Calculated properties

r2SCAN on r2SCAN+rVV10 geometries predicts that a surface Rh atom (bonded to H and 9 Rh; level with the adsorbate-free surface's top heavy atom; one of 2 alike) beside the adsorbed product of the step NMe2* → MeN=CH2* + H* (earlier: NMe2 is adsorbed alone) on clean Rh(111) surface (coverage 1.01 × 10¹⁴ cm⁻²) (remark: the product may have lower forms) has a Bader charge of Rh (ground state) of -0.01 e and a Bader charge of Rh (with the core hole, counting its charge) of -0.13 e.
r2SCAN with HSE06 band edges + a polaron self-interaction correction gives Cu<sub>Al</sub> in cubic ordered Ga<sub>0.25</sub>Al<sub>0.75</sub>P (P-43m, cubic) (atomically ordered alloy, growth limit most favourable to defect formation, copper and aluminum chemical potentials of -0.08 and -1.28 eV, respectively, measured from the elements) (remark: not checked against measurements) a formation energy with Fermi level at valence band top (charge -1) of 2.58 eV and a formation energy with Fermi level in mid gap of 1.43 eV.
PBEsol on HSE06 geometries gives the (Sc<sub>Ga</sub> + Mn<sub>Ga</sub>) complex in wurtzite gallium nitride (P6<sub>3</sub>mc, hexagonal) (charge +2, spin 1, about Cs symmetry, nucleus: Mn with 4 N at 1.78 to 1.81 Å, part of the defect and with the most spin) (remark: transition-metal guests' couplings missed their lab check; the orbital term is left out, and may be large) an isotropic ⁵⁵Mn hyperfine coupling a of -83.6 MHz and an axial ⁵⁵Mn hyperfine coupling b (A∥ = a + 2b) of -6.39 MHz.
HSE06 on r2SCAN geometries predicts that an H atom (of a hydroxyl; nearest O at 0.970 and 2.35 Å; its O has Ga at 1.89 Å (which has 4 O), In at 2.35 Å (6 O), Zn at 2.38 Å (5 O)) at interstitial H (charge +1; as a hydroxyl; nearest metals Ga at 2.4 Å, In at 2.7 Å, Ga at 3.0 Å, Zn at 3.1 Å and Ga at 3.4 Å) in a-In–Ga–Zn–O with cation ratio In:Ga:Zn = 1:4:1 (remark: such values missed their lab check, which had only other elements; a learned potential made the glass) has a quadrupole coupling C_Q of ²H of 0.289 MHz and a field-gradient asymmetry η of 0.07.
optB86b-vdW on r2SCAN geometries gives vacancy-mediated migration of Pt in orthorhombic dimolybdenum carbide (Mo<sub>2</sub>C) (Pbcn, orthorhombic) (substituting for Mo, with an Mo vacancy partner, cell setting a < c < b, rich conditions bounded by the elemental phases or by spontaneous vacancy formation, other compounds neglected) (remark: the same calculation in r2SCAN missed its lab check; diffusion in real samples may be far faster) an activation energy of diffusion with equilibrium vacancies (Mo-rich) of 5.07 eV and an activation energy of diffusion with equilibrium vacancies (C-rich) of 4.79 eV.
PBE0-D3(BJ)/SMD//B3LYP-D4 with 12 explicit outer waters predicts that [Bi(C<sub>3</sub>H<sub>4</sub>N<sub>2</sub>)(H<sub>2</sub>O)<sub>7</sub>]³⁺ + C<sub>3</sub>H<sub>4</sub>N<sub>2</sub> ⇌ [Bi(C<sub>3</sub>H<sub>4</sub>N<sub>2</sub>)<sub>2</sub>(H<sub>2</sub>O)<sub>6</sub>]³⁺ + H<sub>2</sub>O in water (ligand, in any protonation state: imidazole) (remark: the same calculation in ωB97M-V/SMD missed its lab check; the method's mean absolute error on like measurements is 3.3 log units) has a log10 of the binding constant at 25 °C of 3.1.
HSE06 (relaxed in HSE06) predicts that Cl on O's site in amorphous In-Zn oxide (In:Zn = 5:1) (at an O site originally bonded to In at 2.04 Å, In at 2.07 Å, In at 2.11 Å) (remark: a learned potential made the glass; not checked against measurements; one site in one model; it settled at another place or with other bonds) has a Fermi level, counted upwards from the conduction band minimum, at which the ion takes two electrons and parts into a neutral O vacancy and a distant ion (charge +1) of 1.01 eV.
r2SCAN+rVV10 predicts that SiH3(NMe2) adsorbed on α-quartz SiO2(10-10) with 7.6 vicinal silanols per nm² (molecular adsorption, coverage 0.76 nm⁻²) has a net Bader charge on the adsorbate of 0.11 e and a vacuum level shift on adsorption of -0.64 eV.
r2SCAN+rVV10 gives the etch step F2(g) → F (on a further Ge and a further Ge) + F (on the site's neighbour Ge), with the surface's Ge-Ge parted (the first reaction of F2 near the Si-Ge back bond of (*Ge)(*GeF)(*Si)SiF) on (100) surface of Si<sub>0.5</sub>Ge<sub>0.5</sub> in the 2×1 reconstruction with one F at each end of every dimer (near the site: one Ge that starts bonded to Si at 2.39, Ge at 2.44, Ge at 2.44 and Ge at 2.45 Å, 1.22 nm² cell) (remark: its k-points omit Γ, so the gap may be too wide; one random arrangement of the alloy) a highest occupied level of the slab (before the step, relative to vacuum) of -7.05 eV and a lowest unoccupied level of the slab (before the step, relative to vacuum) of -5.64 eV.
harmonic transition-state theory on rev-vdW-DF2 gives the reaction Si<sub>2</sub>H<sub>6</sub>* + Cl* → SiH<sub>3</sub>SiH<sub>2</sub>* + HCl* on Si-terminated TaSi<sub>2</sub>(10-12) precovered with 9.2 Cl per nm² (surface cell area 1.53 nm²) (remark: this method missed its lab check on clean surfaces' barriers; the surface itself rearranges; the layer rearranges into a higher form than its reference, and a lower one may exist; the layer has a lower arrangement that the search missed; the barrier may be too high, as the path starts above the reactants' lowest state; may include a further rebuilding of the surface; the layer is metastable) a log10 of the backward rate constant in s⁻¹ (300 °C, per site at unit coverages) of -6.2.
HSE06 gives the (H<sub>i</sub> + Si<sub>Hf</sub>) complex in monoclinic hafnium oxide (P2<sub>1</sub>/c, monoclinic) (overall spin moment 1 μB when the defect charge is 0, 0 μB when it is -1) (remark: one charge is never the lowest (negative U); such values missed their lab check) a relaxation energy (charge 0, from the geometry of charge -1) of 2.18 eV and a relaxation energy (charge -1, from the geometry of charge 0) of 2.72 eV.
PBEsol ΔSCF on r2SCAN geometries predicts that an added F atom (bonded to 2 Hf at 2.14 Å and 1 Ti at 2.17 Å; 2.0 Å into the amorphous HfO2 from the electrode's outer plane) at F on O's site (2.0 Å into the amorphous HfO2 from the electrode's outer plane) in a stack of a-HfO<sub>2</sub> between two TiN(001) contacts (remark: atoms' shifts narrowly missed their lab check; one small model of the interface; the stack has a lower, rebuilt form; the oxide's binding energies are probably too high) has a core-level F 1s binding energy (from the Fermi level, calibrated to one measured line) of 686.82 eV.
r2SCAN gives an O atom (bonded to 1 Ga and 3 Zn; 3.74 Å from the defect) at interstitial H (charge -1; as a hydroxyl; nearest metals Zn at 2.4 Å, Ga at 2.6 Å, Zn at 2.6 Å, Ga at 2.6 Å and Zn at 3.0 Å) in amorphous GaZnO_x (Ga/Zn = 1/2) (remark: such values missed their lab check; a learned potential made the glass; metals trap two of the electrons, and in HSE06 such forms are almost never as stable as charge +1) a quadrupole coupling C_Q of ¹⁷O of 2.22 MHz and a field-gradient asymmetry η of 0.67.
HSE06 on r2SCAN geometries predicts that an O atom (bonded to 1 Ga and 3 Zn; 3.93 Å from the defect) at interstitial H (charge +1; as a hydroxyl; nearest metals Zn at 2.6 Å, Ga at 2.8 Å, In at 2.8 Å, In at 2.8 Å and Ga at 2.9 Å) in a-In–Ga–Zn–O with cation ratio In:Ga:Zn = 2:1:3 (remark: such values missed their lab check; a learned potential made the glass; includes a lasting rearrangement of the glass) has a quadrupole coupling C_Q of ¹⁷O of 2.56 MHz.
r2SCAN gives In on Ga's site at the P core of the 30° Shockley partial in GaP (F-43m) (Burgers vector 1/6⟨112⟩, line along ⟨110⟩, glide plane (111), core structure: glide set, with its core atoms paired along the line, one defect per 15.4 Å of line) (remark: this method missed its lab check in Si) a binding energy to the dislocation (positive if they attract, charge 0) of 0.26 eV.
r2SCAN+rVV10 predicts that a shorted capacitor of polar (Pca21) Hf0.5Zr0.5O2 (001) on Ti-ended TiN(111) and under Nb-ended NbN(111) (8 cation planes thick, ordered alloy, rock-salt TiN and rock-salt NbN strained to fit the film, abrupt single-domain model, polarization counted from cubic fluorite, at the top electrode) (remark: this method missed its lab check; an electrode reconstructed; includes any change in the interface's bonding) has an effective screening length of 0.064 Å.